r2SCAN gives YScAl2O6 [R32] a formation enthalpy of -3.5 eV/atom.
PBE gives a neutral Mg antisite on the Zn site (Mg_{Zn}) in trigonal ordered Mg0.5Zn0.5O [P3m1, trigonal] (36-atom cell, from the pure elements) a formation enthalpy of -2.4 eV.
PBE predicts that tetragonal ordered ZnSi0.5Ge0.5P2 [I-4, tetragonal] has a v_L (polycrystal) of 6.305 km/s, a polycrystalline transverse sound velocity of 3.717 km/s and a Debye characteristic temperature from elastic data of 452.4 K.
PBE gives monoclinic Ge2Sb2Se2TeS2 [Cm, monoclinic] a formation enthalpy of -0.2 eV/atom.
r2SCAN predicts that a (101)-oriented tetragonal HfO2 surface (11.9 Å film) has an electron affinity χ of 2.3 eV. In experiments on HfO2 (phase not stated), the electron affinity is 2.7 eV.
HSE06 predicts that the (10-10) surface of SnPb2Si3Ge6 [P31m] (18.7 Å film) has a calculated electronic band gap of 0.0 eV.
PBE+D3(BJ) gives vanadium at the Mo position in monoclinic ordered W0.5Mo0.5Se2 [C2/m, monoclinic] (1 in 4) (remark: doubtful: the moment doesn't fit the electron count, so bands are partly filled on this k-mesh) a M_tot per cell of 0.656 μB and a largest local magnetic moment (spin contribution) of 0.256 μB.
PBE predicts that TiCoGa5 [P4/mmm] has a cell parameter a of 4.087 Å and a lattice constant c of 6.520 Å.
PET-OMat-S (machine-learned potential) predicts that Hf2Si2PCl [P4mm] has a mean atomic volume of 17 A^3/atom.
PBEsol predicts that C substituting for Ge (site 1 of 6) in SnSi5Ge6 [P3m1] (1 in 24) has a cell parameter a of 3.955 Å, a lattice constant c of 19.39 Å, a ⟨d_NN⟩ (dopant site, 4-fold coordination) of 2.042 Å and a ΔV/V (per-atom volumes) of -2.584 %.
PBEsol gives N at the C position (N_{C}) in tetragonal Si5C [I-4m2, tetragonal] (1 in 5) an energy of substitution of -0.6 eV.
HSE06@PBE predicts that a (10-10)-oriented trigonal SnO2 surface [P3_121, trigonal] (7.6 Å film) has an electron affinity χ of 5.4 eV. As measured, SnO2 (P42/mnm) has an electron affinity of 4.8 eV.